Calculated properties

We ran DFT-r2SCAN on an O atom (bonded to 2 Ga and 1 Zn; 2.74 Å from the defect) at an O vacancy holding two H (charge 0; as two H on metals; the missing O was bonded to 3 Ga; nearest metals Ga at 1.7 Å, Ga at 1.9 Å, Ga at 2.0 Å, Ga at 3.2 Å and Zn at 3.2 Å) in non-crystalline Ga-Zn oxide of metal composition Ga:Zn = 5:1 (remark: not checked against measurements; a learned potential made the glass; includes a lasting rearrangement of the glass; with the core hole its sign may differ) and found that its initial-state O 1s binding-energy shift (relative to its element's mean in the defect-free film) is 0.44 eV and its initial-state O 1s binding-energy shift (relative to the same atom without the defect) is -0.10 eV.
When Mo substituting for Si at the (011) twin boundary in MnP-type NiSi (one solute atom per 0.66 nm²) is calculated with RPBE (remark: not checked against measurements), the segregation energy from a substitutional site in bulk NiSi (negative if bound) (most stable site) is -0.07 eV.
When an O atom (bonded to 3 In at 2.04 to 2.15 Å) (the higher in coupling of 2 such) in non-crystalline In-Ga oxide of metal composition In:Ga = 3:1 (sample 6, generated by quenching, no defect introduced) is calculated with HSE06 on r2SCAN geometries (remark: such values missed their lab check; a learned potential made the glass), the quadrupole coupling C_Q of ¹⁷O is 6.12 MHz.
We ran r2SCAN ΔSCF on an In atom (with a share of the trapped electrons; neighbours O at 2.12, 2.15, 2.18 and 2.44 Å; nearest metal In at 2.84 Å; 4.49 Å from the defect) at interstitial H (charge -1; as a hydroxyl; nearest metals Ga at 2.3 Å, Ga at 2.3 Å, Zn at 2.8 Å, Zn at 3.0 Å and In at 3.0 Å) in a-InGaZnO (In:Ga:Zn = 1:2:1) (remark: not checked against measurements; a learned potential made the glass; metals trap two of the electrons, and in HSE06 such forms are almost never as stable as charge +1; includes a lasting rearrangement of the glass; without the cell's charged background, about 0.2 eV higher per unit of positive charge) and found that its core-level In 3d binding-energy shift (relative to its element's mean in the defect-free film) is -0.28 eV.
When the band of the symmetric Si-O stretch of OH bonded to Si (mixed with the Si-O stretch of OH bonded to Si; one mode per cell) on a-SiO2 terminated by OH at an areal density of 4.1 nm⁻² (1.5 nm² surface cell) is calculated with r2SCAN+rVV10 (remark: one small patch, and a learned potential made the glass), the mean length of the stretching bonds is 1.621 Å, the Cartesian force constant between the bond's two atoms (along the bond) is 27.2 eV/Å² and the share of the named motion in the band is 58 %.
We ran LC-ωPBE-D3(BJ)/SMD//B3LYP-D4 on the aqueous cleavage of the Si-O bond of SiF3-OAl(OH)3⁻ (a cluster model of a silicate of Al) by F⁻ (3 further explicit waters, etchant at 1 mol/L, associative path) (remark: this method missed its lab check; continuum solvation is poor at so high a charge; includes the metal's uptake of water; the metal may hold too few waters; forms with a further bridge, which can be much lower, were left out) and found that its Gibbs energy of the reactant complex relative to the separated reactants (25 °C) is 41.7 kJ/mol, its Gibbs energy of the first intermediate relative to the separated reactants (adduct, 25 °C) is 8.9 kJ/mol, its Gibbs energy of the second transition state relative to the separated reactants (Si-O forms, 25 °C) is 41.1 kJ/mol, its Gibbs energy of the second intermediate relative to the separated reactants (adduct, 25 °C) is 29.3 kJ/mol, its Gibbs energy of the third transition state relative to the separated reactants (2 H transfers, 25 °C) is 49.7 kJ/mol and its Gibbs energy of the third intermediate relative to the separated reactants (adduct, 25 °C) is 16.5 kJ/mol.
We ran DFT-r2SCAN on an extra H atom in amorphous W36Si14N50 (mean over cells, at the most stable site) (remark: a learned potential made the glass) and found that its distance from H to the nearest host atom is 1.31 Å and its coordination number of H is 1.3.
When the metathesis reaction SnH2(CH3)2 + BH3 → SnH3(CH3) + BH2CH3 in the gas phase is calculated with ωB97M-V//ωB97X-D3(BJ), the Eckart tunneling factor at the highest transition state (100 °C) is 1.1, the Eckart tunneling factor at the highest transition state (200 °C) is 1, the Eckart tunneling factor at the highest transition state (300 °C) is 1 and the Eckart tunneling factor at the highest transition state (400 °C) is 1.
When a shorted capacitor of polar (Pca21) HfO2 (111) between Ru(0001) electrodes (6 cation planes thick, hcp Ru strained to fit the film, abrupt single-domain model, polarization counted from cubic fluorite, with 1/2 O removed and 1/2 N added for each outermost cation at its top interface, polarized toward the top interface) is calculated with r2SCAN+rVV10 (remark: not checked against measurements), the shift of the top interface's electron barrier from the stoichiometric interface's is -0.41 eV.
When one impact of a neutral 35 eV Ar atom on unpassivated a-Al2O3 (impinging along the normal 0.1 Å from the top atom (O), path 0.10 Å from O at the top and 1.49 Å from Al sunk 0.5 Å below the top, 0 K substrate, depth positive below the host's top atom, negative above) is calculated with r2SCAN molecular dynamics (remark: the total energy wasn't well conserved; one trajectory, not a mean; a learned potential made the glass), the gain in potential energy (at 363.8 fs) is 10.66 eV.
We ran DFT-r2SCAN on an O atom (bonded to 4 Zn; 3.78 Å from the defect) at an O vacancy holding two H (charge +2; as one H on metal and a hydroxyl; the missing O was bonded to 2 In and 2 Zn; nearest metals In at 2.1 Å, In at 2.2 Å, Zn at 2.6 Å, Zn at 3.1 Å and Zn at 3.2 Å) in a-InGaZnO (In:Ga:Zn = 2:1:3) (remark: not checked against measurements; a learned potential made the glass; without the cell's charged background, about 0.2 eV higher per unit of positive charge; with the core hole its sign may differ) and found that its initial-state O 1s binding-energy shift (relative to its element's mean in the defect-free film) is 0.32 eV and its initial-state O 1s binding-energy shift (relative to the same atom without the defect) is 0.02 eV.
When an ordered monolayer of the silanetriol C10H7F17O3Si (O-H* + R-Si(OH)3 → O-Si(OH)2R* + H2O, R = 1H,1H,2H,2H-perfluorodecyl) on 4H-SiC(0001), with one OH on each top Si atom is calculated with optB88-vdW on rev-vdW-DF2 geometries (remark: this kind of calculation missed its lab check; on the hexagonally stacked one of this polytype's two terraces; the silanes aren't cross-linked; at one density or more, the reference surface relaxed to a lower form), the packing density with the lowest energy per molecule (out of 2.44, 3.05 and 3.49) is 2.44 molecules/nm².
When Ni(CH2CHCH2)2 adsorbed on Ni-terminated δ-Ni2Si(100) (axes b < a < c) precovered with 7.6 H per nm² (1.05 nm² cell) is calculated with rev-vdW-DF2, the net Bader charge on the adsorbate is -0.14 e, the work function change on adsorption is -0.90 eV and the highest harmonic wavenumber of the adsorbate is 3114 cm-1.
When the reaction Ga-O + NH3 → Ga-NH2 + H-O of one molecule with one Ga-O bond in glassy InGaZnO4 (reaction at Ga in 4-fold O coordination, cleaving a representative 1.84 Å bond to O that is linked to 2 Ga and 1 Zn at 115° and 122° to the cleaved bond) is calculated with r2SCAN+rVV10 (remark: this method missed its lab check on reaction energies; a learned potential made the glass; other bonds change too; the search is unsure in glasses with a metal; the attacked bond doesn't fully break; includes a lasting rearrangement of the glass), the reaction energy (from the free gas and the empty glass, negative if favourable) is 1.48 eV.
When the etch step (*Ge)3GeF + HCl(g) → (*Ge)2GeClF + *GeH (HCl breaking the Ge-Ge back bond) on Ge(111):F with one F per top Ge (1.25 nm² supercell) is calculated with RPBE//r2SCAN+rVV10 (remark: r2SCAN+rVV10 missed its lab check on barriers), the activation barrier (from the adsorbed state) is 1.73 eV, the transition-state energy (relative to the separated reactants) is 1.96 eV, the reverse barrier is 1.03 eV and the overall barrier (largest rise from any state to a later one) is 1.96 eV.
When an O atom (bonded to 3 In and 1 Ga; 2.06 Å from the defect) at an O vacancy holding one H (charge -1; as H on metal; the missing O was bonded to 2 In and 2 Ga; nearest metals Ga at 1.9 Å, In at 2.1 Å, In at 2.2 Å, Ga at 2.3 Å and Ga at 3.6 Å) in amorphous In-Ga oxide (In:Ga = 1:1) is calculated with DFT-r2SCAN (remark: such values missed their lab check; a learned potential made the glass; metals trap two of the electrons, and in HSE06 such forms are almost never as stable as charge +1; the sign means little, as η is near 1), the quadrupole coupling C_Q of ¹⁷O is -2.56 MHz and the field-gradient asymmetry η is 0.96.